ScCu2YO4 in P-3m1 by PBEsol → electron effective mass m* 0.87 m_0
SrGe2I6 in C2/m by rVV10 (remark: doubtful) → mh* (harmonic average over directions) 0.827 m_0
SrCuPtGa2 in I-4m2 by PBEsol → mean atomic volume 19.1 A^3/atom
Pb2CdS2Se in P-3m1 by r2SCAN → mean atomic volume 25.3 A^3/atom